GGA-PBEsol predicts that Au3Zn (space group P-6m2) has a ρ × λ (directional average) of 9.484 10⁻¹⁶ Ω m², an in-plane ρ_0 × λ (⊥ c) of 8.794 10⁻¹⁶ Ω m², a c-axis resistivity–mean free path product of 11.25 10⁻¹⁶ Ω m², a Hill-averaged Poisson ratio of 0.416, a v_L (polycrystal) of 3.398 km/s and a shear sound speed (polycrystalline) of 1.287 km/s.
GGA-PBEsol gives Hf2InN (space group R-3m) a ρ × λ (directional average) of 17.34 10⁻¹⁶ Ω m², an in-plane ρ_0 × λ (⊥ c) of 17.35 10⁻¹⁶ Ω m², a c-axis resistivity–mean free path product of 17.33 10⁻¹⁶ Ω m², a Hill-averaged Poisson ratio of 0.267, a v_L (polycrystal) of 4.658 km/s and a shear sound speed (polycrystalline) of 2.625 km/s.
GGA-PBEsol predicts that RuRh2Pt (space group I4/mmm) has a ρ × λ (directional average) of 4.668 10⁻¹⁶ Ω m², an in-plane ρ_0 × λ (⊥ c) of 4.169 10⁻¹⁶ Ω m², a c-axis resistivity–mean free path product of 6.137 10⁻¹⁶ Ω m², a Hill-averaged Poisson ratio of 0.254, a v_L (polycrystal) of 6.046 km/s and a shear sound speed (polycrystalline) of 3.474 km/s.
GGA-PBEsol predicts that BaZn2Ni (space group R3m) has a ρ × λ (directional average) of 12.36 10⁻¹⁶ Ω m², an in-plane ρ_0 × λ (⊥ c) of 10.36 10⁻¹⁶ Ω m², a c-axis resistivity–mean free path product of 20.14 10⁻¹⁶ Ω m² and a Hill-averaged Poisson ratio of 0.354.
GGA-PBEsol predicts that ordered W0.5Mo0.5Rh (space group P4/mmm) has a ρ × λ (directional average) of 7.500 10⁻¹⁶ Ω m², an in-plane ρ_0 × λ (⊥ c) of 6.981 10⁻¹⁶ Ω m², a c-axis resistivity–mean free path product of 8.810 10⁻¹⁶ Ω m², a Hill-averaged Poisson ratio of 0.270, a v_L (polycrystal) of 6.160 km/s and a shear sound speed (polycrystalline) of 3.457 km/s.
GGA-PBEsol gives BaPdNiSi (space group R3m) a ρ × λ (directional average) of 10.95 10⁻¹⁶ Ω m², an in-plane ρ_0 × λ (⊥ c) of 7.874 10⁻¹⁶ Ω m², a c-axis resistivity–mean free path product of 49.96 10⁻¹⁶ Ω m², a Hill-averaged Poisson ratio of 0.349, a v_L (polycrystal) of 3.958 km/s and a shear sound speed (polycrystalline) of 1.904 km/s.
GGA-PBEsol gives AuAg2Zn (space group I-4m2) a ρ × λ (directional average) of 8.604 10⁻¹⁶ Ω m², an in-plane ρ_0 × λ (⊥ c) of 8.967 10⁻¹⁶ Ω m², a c-axis resistivity–mean free path product of 7.961 10⁻¹⁶ Ω m² and a Hill-averaged Poisson ratio of 0.417.
GGA-PBEsol predicts that TaCu3 (space group P-6m2) has a ρ × λ (directional average) of 8.364 10⁻¹⁶ Ω m², an in-plane ρ_0 × λ (⊥ c) of 7.203 10⁻¹⁶ Ω m², a c-axis resistivity–mean free path product of 12.34 10⁻¹⁶ Ω m², a Hill-averaged Poisson ratio of 0.385, a v_L (polycrystal) of 4.314 km/s and a shear sound speed (polycrystalline) of 1.864 km/s.